DFT results

compound; case; method; remark; result
low-cristobalite SiO2(101) with 4.9 single silanol groups per square nanometre; "reaction O-Hf(NEtMe)3* + HCOOH → O-Hf(NEtMe)2(O2CH)* + HNEtMe (co-reactant's ligand exchange; following O-H* + Hf(NEtMe)4 → O-Hf(NEtMe)3* + HNEtMe; the grafted Hf is bonded to one O and one OH of the surface), 1.63 nm² simulation cell"; RPBE//r2SCAN+rVV10; "not checked against measurements; includes a rearrangement after desorption; other bonds change too"; desorption energy of the gas-phase product -1.06 eV
Si(100)-(2×1), with one OH and one H on each dimer, and every OH on the same side of the row; "reaction O-H* + O-Si(SiCl3)Cl2* → (O)2Si(SiCl3)Cl* + HCl (later ligand exchange; following O-H* + Si2Cl6 → O-Si(SiCl3)Cl2* + HCl; the grafted Si is bonded to one O of the surface; SiCl3 = trichlorosilyl), 1.18 nm² cell"; HSE06-D3(BJ)//r2SCAN+rVV10; "not checked against measurements; includes a rearrangement after desorption; may be largely strain"; desorption energy of the gas-phase product -0.23 eV
adsorbate-free amorphous HfO2; "etch step *OH + *OH → *O + H2O(g) (H2O forming from OH and a neighbouring OH; once the site has reacted with 2 HF), in-plane supercell area: 1.19 nm2"; rev-vdW-DF2//r2SCAN+rVV10; "not checked against measurements; a better way to the gas may need less; one patch of a glass that a learned potential made"; desorption energy of the volatile product 0.98 eV